DFT results

Mg at the Σ = 9 (114)[1-10] symmetric tilt grain boundary in fcc Ir, occupying Ir lattice sites, 3.19 solutes per nm²; PBEsol + Landauer transport (remark: the same calculation in r2SCAN missed its lab check on pure metals' clean boundaries; a lower structure may exist; may not be converged); solute-induced increase in specific grain boundary resistance: 0.299 fΩ m²; Sharvin-corrected specific resistance: 0.842 fΩ m²; mean electron reflectivity: 63.5 %; Landauer conductance per unit cross-sectional area: 0.7545 ×10¹⁵ S/m²
substitutional Mn on the Al site at the Σ7(321)[-111] symmetric tilt grain boundary in CsCl-type NiAl, areal solute density 1.09 atoms/nm²; r2SCAN + Landauer transport (remark: this method missed its lab check on pure metals' clean boundaries; what a magnetic solute adds depends strongly on the functional; may not be converged); solute-induced increase in specific grain boundary resistance: 0.028 fΩ m²; Sharvin-corrected specific resistance: 0.768 fΩ m²; mean electron reflectivity: 44.5 %; Landauer conductance per unit cross-sectional area: 0.5794 ×10¹⁵ S/m²
Sn at the Σ5 (310)[001] symmetric tilt grain boundary in bcc W, substituting for W, 6.3 solute atoms per nm²; PBEsol with spin–orbit coupling + Landauer transport (remark: the same calculation in r2SCAN missed its lab check on pure metals' clean boundaries; the solute changed the boundary's structure; may not be converged); solute-induced increase in specific grain boundary resistance: 1.76 fΩ m²; Sharvin-corrected specific resistance: 3.00 fΩ m²; mean electron reflectivity: 70.7 %; Landauer conductance per unit cross-sectional area: 0.2360 ×10¹⁵ S/m²
Σ = 13 (510)[001] symmetrical tilt grain boundary decorated with silicon in face-centred cubic Cu, occupying Cu lattice sites, 1.02 solutes per nm²; r2SCAN + Landauer transport (remark: this method missed its lab check on pure metals' clean boundaries; may not be converged); solute-induced increase in specific grain boundary resistance: 0.050 fΩ m²; Sharvin-corrected specific resistance: 0.162 fΩ m²; mean electron reflectivity: 15.5 %; Landauer conductance per unit cross-sectional area: 0.9543 ×10¹⁵ S/m²